BaBiFeTiO₆ (space group #26) by r2SCAN+U -> shear modulus μ 54 GPa, E 137 GPa
PbPtSe3 (space group Pnma) by vdW-DF-cx -> cell volume per atom 22.9 Å³ per atom
LiBiS₂ (space group #62) by HSE06 -> calculated Eg^dir 2.40 eV
TaNb₅Sn₂ (space group #115) by r2SCAN -> formation energy from the elements -0.20 eV atom⁻¹
Ti₄Ge₂N₇ (space group #164) by r2SCAN+rVV10 -> volumetric mass density 5.35 g/cc, crystal binding energy relative to isolated atoms 6.03 eV atom⁻¹, DOS at EF 0.25 per eV per atom
MgRhIn (space group #107) by r2SCAN -> net spin moment 0.11 μB per atom
PKU-5 (Al4B6O15) by r2SCAN, at 300 K with vibrations -> r2SCAN volume at 300 K including vibrational effects 9.90 Å³ per atom
Ba₆PtHf₅O₁₈ (space group #166) by r2SCAN -> volumetric mass density 8.16 g/cc, decomposition energy (negative if stable) 34 meV per atom, crystal binding energy relative to isolated atoms 6.66 eV atom⁻¹
ThMnSbN (space group P4/nmm) by HSE06 -> calculated Eg^dir 1.36 eV
Li₂PdH₃ (space group #65) by r2SCAN -> K0 77 GPa
Ti4GeB4N (space group P-6m2) by r2SCAN -> lowest principal value of ρe-ph at 300 K from the r2SCAN functional 59.14 μΩ cm, r2SCAN electrical resistivity anisotropy ratio (max/min) 1.23, r2SCAN electron-phonon resistivity at 77 K in the Ziman approximation 4.19 μΩ cm, relative temperature coefficient of the electron-phonon resistivity, d(ln ρ)/dT, at 300 K 0.454 % per K, Drude momentum relaxation time at T = 300 K calculated with r²SCAN 8.0 fs, Drude plasma frequency calculated with r2SCAN 3.10 eV
MgMn₅O₇F (space group #160) by r2SCAN+U -> ω_max(Γ) without LO-TO splitting 604 cm⁻¹, fraction of the total IR intensity in the strongest line 28 %, maximum IR mode intensity 2366 km/mol per formula unit, volume-normalised total infrared band strength 52.81 km/mol per Å³, wavenumber of the most intense infrared absorption band 501 cm⁻¹